Simulation summary

According to r2SCAN+U, Tl3Mg2CoF9 [No. 164] has an energy above hull of 1 meV/atom, a density of 7.17 g/cm³ and a formation energy with spin-orbit coupling of -2.751 eV/atom.